Simulation summary

Within transition-state theory on r2SCAN+rVV10, H2 adsorbed on a full inhibitor layer of acetylacetone (enol) (bound by Hacac → C5H7O2* + ½ H2; 3.3 per nm²) on bare (110) face of molybdenum (1.54 nm² surface unit cell) (remark: this method missed its lab check on layers' densities and losses) is found to have a log10 A (s⁻¹), molecular desorption, 250 °C of 11.8, a log10 of the rate coefficient for molecular desorption in s⁻¹ at 150 °C of 12.3, a log10 of the rate coefficient for molecular desorption in s⁻¹ at 250 °C of 12.2, a log10 of the rate coefficient for molecular desorption in s⁻¹ at 350 °C of 12.1 and a log10 of the rate coefficient for molecular desorption in s⁻¹ at 450 °C of 12.1.